DFT results

r2SCAN + SOC + Boltzmann transport with a constant mean free path predicts that LaPdIn2 [Cmcm] (r2SCAN structure, axes a < c < b) (remark: the same calculation in r2SCAN missed its lab check; a component's sign depends on the scattering that is assumed) has an ordinary low-field Hall coefficient RH for B ∥ a at 295 K (negative for electrons) of 2.31 ×10⁻¹⁰ m³/C, an ordinary RH at 295 K (H ∥ b, low-field limit, negative if electron-like) of 2.77 ×10⁻¹⁰ m³/C, a RH (ordinary, B → 0, B ∥ c, T = 295 K, negative if electron-like) of -0.287 ×10⁻¹⁰ m³/C and an ordinary RH at 295 K (low-field limit, directional average, negative if electron-like) of 1.60 ×10⁻¹⁰ m³/C.
r2SCAN + SOC + Boltzmann transport with a constant relaxation time predicts that ullmannite-type PdSbSe (r2SCAN structure) (remark: the same calculation in r2SCAN missed its lab check on Hall coefficients for a constant mean free path; the mean Hall coefficient's sign depends on the scattering that is assumed) has an ordinary Hall coefficient R0 in the weak-field limit at 295 K (negative for electron-like carriers) of -8.53 ×10⁻¹⁰ m³/C.
HSE06 + Boltzmann transport with a constant mean free path gives tetragonal Ta₂Se [P4/nmm] (r2SCAN structure) (remark: the same calculation in r2SCAN missed its lab check; without dispersion, so weakly bound layers or chains may lie too far apart; the mean Hall coefficient's sign depends on the scattering that is assumed; so anisotropic that a polycrystal's value can lie far from the mean) an ordinary low-field Hall coefficient RH for B ∥ a at 295 K (negative for electrons) of -7.00 ×10⁻¹⁰ m³/C, a RH (ordinary, B → 0, B ∥ c, T = 295 K, negative if electron-like) of 0.277 ×10⁻¹⁰ m³/C and an ordinary RH at 295 K (low-field limit, directional average, negative if electron-like) of -4.58 ×10⁻¹⁰ m³/C.
r2SCAN + Boltzmann transport with a constant relaxation time predicts that V [Im-3m] (r2SCAN structure) (remark: this method missed its lab check on Hall coefficients for a constant mean free path) has an ordinary Hall coefficient R0 in the weak-field limit at 295 K (negative for electron-like carriers) of 0.726 ×10⁻¹⁰ m³/C.
r2SCAN + SOC + Boltzmann transport with a constant relaxation time predicts that hexagonal LaPtIn [P6̄2m] (r2SCAN structure) (remark: the same calculation in r2SCAN missed its lab check on Hall coefficients for a constant mean free path) has an ordinary low-field Hall coefficient RH for B ∥ a at 295 K (negative for electrons) of 5.59 ×10⁻¹⁰ m³/C, a RH (ordinary, B → 0, B ∥ c, T = 295 K, negative if electron-like) of 12.4 ×10⁻¹⁰ m³/C and an ordinary RH at 295 K (low-field limit, directional average, negative if electron-like) of 7.88 ×10⁻¹⁰ m³/C.
r2SCAN + SOC + Boltzmann transport with a constant relaxation time predicts that monoclinic NbSe₃ [P2₁/m] (r2SCAN structure, axes b < a < c) (remark: the same calculation in r2SCAN missed its lab check on Hall coefficients for a constant mean free path; without dispersion, so weakly bound layers or chains may lie too far apart; so anisotropic that a polycrystal's value can lie far from the mean; numerically unsure, as it hardly conducts in one direction) has an ordinary RH at 295 K (low-field limit, directional average, negative if electron-like) of -28.6 ×10⁻¹⁰ m³/C.
r2SCAN + SOC + Boltzmann transport with a constant relaxation time predicts that YNiSi [Pnma] (r2SCAN structure, axes b < a < c) (remark: the same calculation in r2SCAN missed its lab check on Hall coefficients for a constant mean free path; so anisotropic that a polycrystal's value can lie far from the mean) has an ordinary low-field Hall coefficient RH for B ∥ a at 295 K (negative for electrons) of 5.58 ×10⁻¹⁰ m³/C, an ordinary RH at 295 K (H ∥ b, low-field limit, negative if electron-like) of -0.934 ×10⁻¹⁰ m³/C, a RH (ordinary, B → 0, B ∥ c, T = 295 K, negative if electron-like) of 3.19 ×10⁻¹⁰ m³/C and an ordinary RH at 295 K (low-field limit, directional average, negative if electron-like) of 2.61 ×10⁻¹⁰ m³/C.
HSE06 + Boltzmann transport with a constant mean free path predicts that tetragonal Hf₂Pt₃ [I4/mmm] (r2SCAN structure) (remark: the same calculation in r2SCAN missed its lab check; the lattice has imaginary phonons at 295 K in one or more functionals; a component's sign depends on the scattering that is assumed) has an ordinary low-field Hall coefficient RH for B ∥ a at 295 K (negative for electrons) of 1.57 ×10⁻¹⁰ m³/C, a RH (ordinary, B → 0, B ∥ c, T = 295 K, negative if electron-like) of 0.180 ×10⁻¹⁰ m³/C and an ordinary RH at 295 K (low-field limit, directional average, negative if electron-like) of 1.10 ×10⁻¹⁰ m³/C.
PBEsol + Boltzmann transport with a constant mean free path gives orthorhombic YIrGe₂ [Immm] (r2SCAN structure, axes a < b < c) (remark: the same calculation in r2SCAN missed its lab check; so anisotropic that a polycrystal's value can lie far from the mean) an ordinary low-field Hall coefficient RH for B ∥ a at 295 K (negative for electrons) of -23.2 ×10⁻¹⁰ m³/C, an ordinary RH at 295 K (H ∥ b, low-field limit, negative if electron-like) of 5.27 ×10⁻¹⁰ m³/C, a RH (ordinary, B → 0, B ∥ c, T = 295 K, negative if electron-like) of 3.18 ×10⁻¹⁰ m³/C and an ordinary RH at 295 K (low-field limit, directional average, negative if electron-like) of -4.92 ×10⁻¹⁰ m³/C.
LAK + Boltzmann transport with a constant relaxation time predicts that monoclinic Sr₃Ge₂N₂ [P2₁/m] (r2SCAN structure, axes b < a < c) (remark: the same calculation in r2SCAN missed its lab check on Hall coefficients for a constant mean free path; so anisotropic that a polycrystal's value can lie far from the mean; numerically unsure, as it hardly conducts in one direction) has an ordinary RH at 295 K (low-field limit, directional average, negative if electron-like) of 3.99 ×10⁻¹⁰ m³/C.
r2SCAN + SOC + Boltzmann transport with a constant relaxation time predicts that rock-salt HfC [Fm-3m] (r2SCAN structure) (remark: the same calculation in r2SCAN missed its lab check on Hall coefficients for a constant mean free path; the mean Hall coefficient's sign depends on the scattering that is assumed) has an ordinary Hall coefficient R0 in the weak-field limit at 295 K (negative for electron-like carriers) of -0.497 ×10⁻¹⁰ m³/C.
HSE06 + Boltzmann transport with a constant relaxation time predicts that rhombohedral NiTe [R3̄m] (r2SCAN structure) (remark: the same calculation in r2SCAN missed its lab check on Hall coefficients for a constant mean free path; without dispersion, so weakly bound layers or chains may lie too far apart) has an ordinary low-field Hall coefficient RH for B ∥ a at 295 K (negative for electrons) of 1.25 ×10⁻¹⁰ m³/C, a RH (ordinary, B → 0, B ∥ c, T = 295 K, negative if electron-like) of 2.72 ×10⁻¹⁰ m³/C and an ordinary RH at 295 K (low-field limit, directional average, negative if electron-like) of 1.74 ×10⁻¹⁰ m³/C.
r2SCAN + Boltzmann transport with a constant relaxation time predicts that ScPd2Ga [Fm-3m] (r2SCAN structure) (remark: this method missed its lab check on Hall coefficients for a constant mean free path; the lattice has imaginary phonons at 295 K in one or more functionals) has an ordinary Hall coefficient R0 in the weak-field limit at 295 K (negative for electron-like carriers) of 0.445 ×10⁻¹⁰ m³/C.
PBEsol + Boltzmann transport with a constant relaxation time predicts that LuPd2Si [Pnma] (r2SCAN structure, axes c < b < a) (remark: the same calculation in r2SCAN missed its lab check on Hall coefficients for a constant mean free path; so anisotropic that a polycrystal's value can lie far from the mean) has an ordinary low-field Hall coefficient RH for B ∥ a at 295 K (negative for electrons) of -9.38 ×10⁻¹⁰ m³/C, an ordinary RH at 295 K (H ∥ b, low-field limit, negative if electron-like) of -5.58 ×10⁻¹⁰ m³/C, a RH (ordinary, B → 0, B ∥ c, T = 295 K, negative if electron-like) of -4.61 ×10⁻¹⁰ m³/C and an ordinary RH at 295 K (low-field limit, directional average, negative if electron-like) of -6.52 ×10⁻¹⁰ m³/C.
r2SCAN + Boltzmann transport with a constant mean free path gives tetragonal Nb₅Ni₄P₄ [I4/m] (r2SCAN structure) (remark: this method missed its lab check; a component's sign depends on the scattering that is assumed) an ordinary low-field Hall coefficient RH for B ∥ a at 295 K (negative for electrons) of 1.26 ×10⁻¹⁰ m³/C, a RH (ordinary, B → 0, B ∥ c, T = 295 K, negative if electron-like) of 2.81 ×10⁻¹⁰ m³/C and an ordinary RH at 295 K (low-field limit, directional average, negative if electron-like) of 1.77 ×10⁻¹⁰ m³/C.
PBEsol + Boltzmann transport with a constant relaxation time gives L12 TiPd₃ (r2SCAN structure) (remark: the same calculation in r2SCAN missed its lab check on Hall coefficients for a constant mean free path; the mean Hall coefficient's sign depends on the scattering that is assumed) an ordinary Hall coefficient R0 in the weak-field limit at 295 K (negative for electron-like carriers) of 14.6 ×10⁻¹⁰ m³/C.